| Formula | System | Theory | Remark | Result |
|---|---|---|---|---|
| V_O near the SiO2/GaN interface on the polar faces of GaN | 6.1 Å into the amorphous SiO2 from interface 1, the Ga face, (0001), of GaN against SiO2, total charge 0, reaction: Si-Si + a free H atom → Si• + H-Si, or a bridge of H | HISS | one path at one site in one model; the start is hardly a minimum; not checked against measurements | reactant-state energy relative to the neutral site and a H atom in vacuum 0.05 eV |
| a regular Si-O bond near the interface of amorphous Al2O3 on amorphous SiO2 | 0.4 Å into the amorphous Al2O3 from interface 1, total charge 0, reaction: among the atoms of Si-O + a free H atom, a step that breaks Al-O, Al-O and Al-O and forms Al-O and O-H | LC-ωPBE | one path at one site in one model; not checked against measurements | reactant-state energy relative to the neutral site and a H atom in vacuum 0.04 eV; relative energy of the final state, neutral site plus free H atom as reference 1.19 eV |
| near-interface O vacancy in a-SiO2/β-Ga2O3(-201) | 5.1 Å into the amorphous SiO2 from interface 1, total charge 0, reaction: Si-Si + a free H atom → Si• + H-Si, or a bridge of H | HISS | one path at one site in one model; not checked against measurements | reactant-state energy relative to the neutral site and a H atom in vacuum 0.17 eV; transition-state energy referenced to the bare neutral site and an isolated H atom 0.23 eV; relative energy of the final state, neutral site plus free H atom as reference -1.16 eV |